{"compound": "Sr2ZnAl2", "space_group": "C2/m", "method": "r2SCAN", "maximum ρλ over the transport axes [×10⁻¹⁶ Ω m²]": 37.4}
{"compound": "indium gallium aluminum selenide (In₂GaAlSe₆)", "space_group": "C2/c, no. 15", "method": "r2SCAN+rVV10 shifted to the HSE06 gap", "n(0)": 2.71, "high-frequency dielectric constant": 7.34, "real refractive index (589 nm)": 3.11, "long-wavelength birefringence": 0.054, "birefringence Δn at 589 nm": 0.152, "direct absorption onset at α = 1 μm⁻¹ [eV]": 1.94}
{"compound": "francium lanthanum mercury selenide (FrLaHgSe₃)", "space_group": "Cmcm, no. 63", "method": "r2SCAN+rVV10", "ΔHf [eV/atom]": -1.5}
{"compound": "AgSn₂GeTe₄", "space_group": "P2/m, no. 10", "method": "r2SCAN+rVV10", "remark": "metallic, and in good metals electrons carry most of the heat", "Pugh's ductility index (B/G)": 2.02, "speed of longitudinal sound waves [km/s]": 3.63, "transverse sound velocity [km/s]": 1.98, "average sound velocity [km/s]": 2.21, "characteristic Debye temperature Θ [K]": 217, "minimum lattice thermal conductivity [W m-1 K-1]": 0.46}